DFT results

Task: estimate the r²SCAN result for Mn2Co5Ga3 [R-3m].
Answer: resistivity times mean free path along worst axis 874 ×10⁻¹⁶ Ω m²

Q: What does r²SCAN give for Pd2Pt5Ag [Pbam]?
A: The resistivity times mean free path along worst axis is 9.73 ×10⁻¹⁶ Ω m².